Simulation summary

According to HSE06 on r2SCAN geometries, an In atom (bonded to 5 O; 3.71 Å from the defect) at interstitial H (charge -1; as H on metal; nearest metals In at 1.8 Å, Ga at 2.7 Å, In at 2.9 Å, Ga at 3.3 Å and Ga at 3.7 Å) in amorphous 2:2:1 indium-gallium-zinc oxide (remark: such values missed their lab check, which had only other elements; a learned potential made the glass; usually not the lowest form at this charge; includes a lasting rearrangement of the glass) has a C_Q(¹¹⁵In) of -332 MHz.
At the r2SCAN ΔSCF on r2SCAN+rVV10 geometries level, a surface O atom (bonded to Si, and to C of the adsorbate; 0.1 Å above the adsorbate-free surface's top heavy atom) beside reacted CO2 (inserted into a surface Si-O bond) on dried amorphous SiO2 substrate with exposed, strained silicon sites and 1.4 × 10¹⁴ free OH groups per cm² (coverage 0.69 × 10¹⁴ cm⁻²) (remark: its lab check passed, but had no case like this; one small patch, and a learned potential made the glass; the surface is metastable, as it has a lower form; other products may be lower) shows an O 1s core-electron binding energy (CEBE) from the adsorbate-free substrate's vacuum level on a scale anchored to one measured line of 538.97 eV, an O 1s BE shift from the substrate signal of 0.80 eV, an O 1s initial-state shift vs. the substrate line of 0.56 eV and a final-state contribution to the O 1s core-level shift relative to the substrate peak of 0.24 eV.
According to optB88-vdW//rev-vdW-DF2, the reaction SiI3(a) → SiI2(a) + I(a) on δ-Ni2Si(100), Ni termination, b < a < c axis convention (remark: the same calculation in rev-vdW-DF2 missed its lab check; no saddle was found on the path) has a proposed-path barrier height above the adsorbed initial state of 0.00 eV.
At the LDA on r2SCAN+rVV10 geometries level, a substrate-free HfO2 film 6 cation layers thick, cut parallel to the (001) plane of the monoclinic P21/c crystal (2×1 cell, bare, doped with 2 N for O and 1 O vacancy per 53 Å² cell, dopants in the outermost cation layer) (remark: the same calculation in r2SCAN+rVV10 missed its lab check) shows an E_seg relative to the film center (negative favors segregation) of -0.905 eV per N.
At the CCSD(T)//PBE0-D3(BJ) level, the gas-phase reaction AlBr3 → AlBr2 + Br (remark: not checked against measurements) shows a reaction enthalpy at 298 K of 408.6 kJ mol⁻¹.
According to r2SCAN+rVV10, SOCl2 adsorbed on the clean anatase TiO2(101) surface (non-dissociative adsorption, θ = 0.86 nm⁻²) has a closest bonding distance of adsorbate O to surface Ti of 2.30 Å, a largest adsorption-induced change in S-O bond length of 0.022 Å and a largest adsorption-induced change in S-Cl bond length of -0.019 Å.
According to r2SCAN, diffusion of the Al self-interstitial along the (101)[010] symmetric tilt grain boundary in θ-CuAl2 (remark: not checked against measurements; the defect's lowest form includes an antisite, and might come apart; a lower structure of the clean boundary exists) has a migration barrier along [010] of 0.56 eV, a migration barrier along [-101] of 0.56 eV, an excess migration barrier over bulk for the easiest direction of -0.33 eV and a migration barrier in the easiest direction minus the bulk's, plus the segregation energy of -1.10 eV.
According to PBEsol + Landauer transport, the asymmetric 35.4° grain boundary (1 -4 1)/(-11 -4 5) (Σ27) in fcc Cu (remark: the same calculation in r2SCAN missed its lab check) has an area-normalized resistance of 0.168 fΩ m², a mean electron reflectivity of 16.0 % and an area-normalized Landauer conductance of 0.9524 ×10¹⁵ S/m².